silicon (Si), H_i-Ge_Si, charge 0, spin 1/2, about C3v symmetry, nucleus: H with 1 Si at 1.58 Å and 1 Ge at 1.71 Å, part of the defect, 1.71 Å from the atom with the most spin
functional: HSE06
remark: this charge is never the stable one; probably depends on the cell's size
¹H Fermi contact coupling: -40.1 MHz
¹H dipolar hyperfine coupling T (A∥ = a_iso + 2T): 9.80 MHz
Voronoi spin population of the atom: 0.061 electrons
PAW-sphere s spin population of the atom: -0.010 electrons
local p-channel spin population (PAW-sphere projection): 0.006 electrons